DFT results

* CoCp(CO)2 adsorbed on bare Ti(0001), undissociated, 0.84 molecules/nm²: rev-vdW-DF2 (remark: the program warned about an electronic state; partly dissociated, with a bond stretched by over 18%) shortest Co-Ti bond length between adsorbate and surface 2.44 Å